HfZrN₂ (C2/m), C2/m site ordering
functional: rev-vdW-DF2
remark: doubtful: it includes the strain energy of another functional's geometry
energy relative to the ordered C2 structure: -0.134 meV/atom

TiMoSTe₃ (P3m1)
functional: rev-vdW-DF2
ρ: 6.373 g/cm³
average distance from each atom to its closest neighbor: 2.641 angstrom
lattice parameter a: 3.532 angstrom
c: 13.48 angstrom
Ti-site bond length averaged over the 6 nearest neighbours: 2.619 angstrom

Al₃PAsBi (Imm2)
functional: LDA
remark: doubtful
average electron effective mass: 0.14 m₀

BaCo2Al9 (P6/mmm)
functional: GGA-PBE
largest atomic spin magnetic moment: 0.000 μ_B

VNbS₄ (P-6m2)
functional: GGA-PBEsol
remark: doubtful: it includes the strain energy of another functional's geometry
ΔH_f: -1.01 eV per atom

Ga₂AlAs₂Sb (Imm2), uniaxial strain ∥ [100]: -2.25%
functional: GGA-PBEsol
remark: without LO-TO splitting
top zone-centre optical mode: 362 1/cm

CoMn (Pm-3m)
functional: MACE-MPA-0 (machine-learned potential)
G_VRH: 105.5 GPa
E_VRH: 264.6 GPa
C11: 271.8 GPa
C12: 133.5 GPa
C44: 139.9 GPa
ν_VRH: 0.254

tungsten disulphide (WS₂) (P6₃/mmc), (0001) biaxial strain, ε = +2.4%
functional: HSE
computed E_g: 1.24 eV
experiment: unstrained WS2 (P63/mmc): band gap 1.4 eV (indirect, bulk)

TaW₆ (Fmmm), (010) biaxial strain, ε = +1%
functional: GFN1-xTB (tight binding)
V/N: 17.2 Å³ per atom

W2Mo2SSe7 (P3m1), -0.8% biaxial strain in the (0001) plane
functional: GFN1-xTB (tight binding)
remark: doubtful
average electron effective mass: 1.19 m₀

AuBiNb₂O₆ (Pmm2), (100) biaxial strain, ε = -1.5%
functional: GGA-PBEsol
ΔE vs. the undeformed cell: 2.833 meV/atom
mean in-plane stress (negative in compression): -2.040 GPa

MoSi2-type Au₂Al, uniaxial strain ∥ [001]: -1%
functional: PET-OMat-S (machine-learned potential)
minimum optical phonon frequency ω_min at the Γ point (imaginary modes negative): 78.88 1/cm